Computed values

When trigonal Hg₄S₂SeTe in P3m1 is calculated with DFT (LDA), the lowest zone-centre optic mode frequency (negative when imaginary) is 12.60 1/cm.

We ran GFN1-xTB (tight binding) on AgCuCl2 in R3m and found that its lowest zone-centre optic mode frequency (negative when imaginary) is 40.76 1/cm.